{"formula": "W (110), bare", "case": "1,3-diisopropylimidazol-2-ylidene adsorbed, simulation cell cross-section 1.13 nm²", "xc": "r2SCAN+rVV10", "shortest distance from the molecule's C to the surface's W [Å]": 2.13, "shortest distance from the molecule's N to the surface's W [Å]": 2.12, "elongation of the molecule's most stretched C-N bond on adsorption [%]": 8, "net Bader charge of the adsorbed molecule [e]": -1.22}